| compound | space group | system | theory | result |
|---|---|---|---|---|
| SnWSe4 | P2/m | at 1 GPa | rev-vdW-DF2 | longest W bond length in the first coordination shell 2.572 angstrom; volume change -2.613 % |
| Ti2W3 | Fmmm | -1.5% biaxial strain in the (010) plane | r²SCAN | longest W bond length in the first coordination shell 2.770 angstrom; lattice strain Δd/d_0 of the (010) planes 1.397 % |